DFT results

Crystal & Case & Functional & Remark & Formation energy relative to CH4(g) and H2(g) [eV] & ΔE_ads relative to the clean surface (positive = weaker adsorption) [eV] \\
\hline
CHCHCHC on O/Ru(0001) at an O precoverage of 9.8 atoms/nm² & 1.02 nm² surface supercell & optB88-vdW//rev-vdW-DF2 & the same calculation in rev-vdW-DF2 missed its lab check on clean surfaces & 4.73 & 1.52 \\